Calculated properties

Crystal  Space group  Theory  Average distance between Mo and its 3 nearest neighbours [angstrom]  Average distance between W and its 3 nearest neighbours [angstrom]
MoW$_5$Ru$_2$C$_2$N$_2$  C2, #5  DFT (r2SCAN)  2.129  2.109